Simulation summary

Calculations on Ti2N (R-3m, No. 166) with PET-OMat-S (machine-learned potential) yield a wavenumber of the lowest-lying optical phonon at the Brillouin zone centre (negative if imaginary) of 227.6 cm-1.